TaRu2In (P4/mmm); PBEsol+DMFT; largest screened d-shell local moment in the paramagnetic phase 0.058 μB; max. instantaneous d moment 1.470 μB
half-Heusler MgNiSb, Cd substitutional on Mg, dopant: Cd, 25%; PBEsol+DMFT; largest screened d-shell local moment in the paramagnetic phase 0.056 μB; max. instantaneous d moment 0.906 μB
orthorhombic CoNi2B(110) (Cmcm), 5.2 Å thick layer; PBEsol+DMFT; largest screened d-shell local moment in the paramagnetic phase 1.146 μB; max. instantaneous d moment 1.695 μB; effective mass enhancement 2.275
orthorhombic niobium tin carbide (Nb2SnC) (Cmcm); PBEsol+DMFT; largest screened d-shell local moment in the paramagnetic phase 0.000 μB; max. instantaneous d moment 1.702 μB; effective mass enhancement 1.074
rhombohedral chromium aluminium carbide (Cr2AlC) (R-3m); PBEsol+DMFT; largest screened d-shell local moment in the paramagnetic phase 0.510 μB; max. instantaneous d moment 1.963 μB
tetragonal Ti2FeCoSb2 (P-4m2), neutral antisite Fe on the Sb sublattice, 24-atom supercell; PBEsol+DMFT; largest screened d-shell local moment in the paramagnetic phase 1.742 μB; max. instantaneous d moment 2.402 μB
MgMnZn6 (Amm2), (010) surface, 12.4 Å film; PBEsol+DMFT; largest screened d-shell local moment in the paramagnetic phase 2.531 μB; max. instantaneous d moment 2.885 μB
cubic FeRh2In(110) (Fm-3m), 6.5 Å thick layer; PBEsol+DMFT; largest screened d-shell local moment in the paramagnetic phase 3.029 μB; max. instantaneous d moment 3.156 μB